r2SCAN gives Pd3PbBiS2 (R-3m) a mass per unit volume of 9.18 g cm⁻³ and a DOS at EF of 0.256 per eV per atom.
r2SCAN gives Be₅Mn₉Si₁₃ (I4mm) a mass per unit volume of 5.33 g cm⁻³, a decomposition energy (negative if stable) of 8 meV per atom, an E_coh of 4.29 eV atom⁻¹ and a DOS at EF of 0.28 per eV per atom.